* LaB3C3 (Cmme): HSE06 calculated energy band gap 0.00 eV
* orthorhombic Zr8O15 (Pmm2): r2SCAN average volume per atom 11.7 Å³/atom
* Y3Pa3Ge2Si9 (Pmm2): r2SCAN magnetic moment 0.00 μ_B/atom
* HfTa3Ni2 (Fmm2), (111) surface, no spin: r2SCAN surface formation energy 2.64 J/m²